DFT results

Calculations on orthorhombic AlNi5Sc12 in No. 71 with DFT (r2SCAN) yield a shear modulus G of 32 GPa and a Young modulus of 84 GPa.
Calculations on cubic Tb16LiP15 in No. 229 with DFT (r2SCAN) yield a V/N of 23 Å³/atom.
With DFT (r2SCAN), we obtain for the neutral point defect V_Cu in tetragonal GaInCuAgTe4 in No. 82 a change in net magnetic moment per vacancy of 0.00 Bohr magnetons.
With RPBE, we obtain for the (211) facet of tetragonal GaHf4Si in No. 124 (remark: on (211), next to Hf) a RPBE energy barrier for N2 dissociation from the molecularly adsorbed state of 0.90 eV.
Calculations on the (100) facet of monoclinic WLa2N3 in No. 12 with DFT (r2SCAN) yield a work function φ of 1.7 eV.
Calculations on the (001) facet of monoclinic Bi2W3O16Te2 in No. 15 with DFT (r2SCAN) (remark: perhaps lowered by a distortion) yield a surface energy γ of 0.5 J/m^2.
With r2SCAN+U+rVV10, we obtain for monoclinic CrGaO3 in No. 11 a shear modulus G of 67 GPa and a Young modulus of 175 GPa.
Calculations on monoclinic Ag2TlNa3O6 in No. 12 with r2SCAN+rVV10 yield an E_form of -0.9 eV atom⁻¹.
With r2SCAN+rVV10, we obtain for monoclinic InCa2Cl5 in No. 14 a magnetization M of 0.0 μ_B/atom.
With DFT (r2SCAN), we obtain for orthorhombic Ba4O3H2 in No. 64 a calculated bandgap of 3.0 eV.
Calculations on calcium oxide with DFT (r2SCAN) yield a density ρ of 3.39 g/cm³, a formation energy ΔE_cp relative to the most competing phases of -968 meV per atom and a cohesive energy of 5.68 eV atom⁻¹. In experiments on it, the density is 3.345 g/cm³ (lime, 299 K, X-ray cell volume) and the cohesive energy is 1062.5 kJ/mol (298.15 K, enthalpy of atomisation at 298 K).
With the study of a defect (r2SCAN, against HSE06's band edges), we obtain for the point defect Ag_Mg in orthorhombic magnesium orthovanadate in No. 64 an E_f(defect) at E_F = (E_V + E_C)/2 for the most favorable chemical potentials of 1.37 eV.
With DFT (r2SCAN), we obtain for tetragonal NbHf4N5 in No. 87 (remark: 100% if the elements aren't told apart) an area fraction of the dominant facet family in the Wulff shape of 66 %.
Calculations on the point defect Ga_Y in monoclinic Mo4Y2O15 in No. 14 with r2SCAN, against HSE06's band edges yield a donor transition level below the conduction band minimum of 3.62 eV and a depth of the deepest CTL from the closest band edge of 1.18 eV.
Calculations on the (10-2) facet of monoclinic Nb3InO9 in No. 4 with DFT (r2SCAN) yield a surface energy γ of 0.8 J/m^2.
Calculations on monoclinic Ta2AgTe4 in No. 6 with DFT (r2SCAN) yield a density ρ of 8.86 g/cm³, a formation energy ΔE_cp relative to the most competing phases of 20 meV per atom, a cohesive energy of 4.30 eV atom⁻¹ and a DOS at the Fermi level of 0.40 per eV per atom.